Calculated properties

- SiCl3N(CH3)2* on the Si-terminated hexagonal MoSi2(10-11) surface: detailed balance with unit sticking on optB88-vdW//rev-vdW-DF2 (remark: the same calculation in rev-vdW-DF2 missed its lab check on binding energies) log10 of the desorption rate constant in s⁻¹ (200 °C) 9.5, log10 of the desorption rate constant in s⁻¹ (300 °C) 10.8, log10 of the desorption rate constant in s⁻¹ (400 °C) 11.7
- 4H-SiC (P63mc), defect pair of B incorporated on the Si sublattice and interstitial C, 4H polytype, charge 0, spin 1/2, on the hexagonal site of Si, about Cs symmetry, nucleus: Si with 4 C at 1.87 to 1.94 Å, 2.94 Å from the atom with the most spin, mean of 2 alike: DFT-HSE06 (remark: the isotropic part lacks core polarization) principal ²⁹Si hyperfine value (smallest in size) -79.4 MHz, principal ²⁹Si hyperfine value (middle in size) -79.6 MHz, principal ²⁹Si hyperfine value (largest in size) -96.4 MHz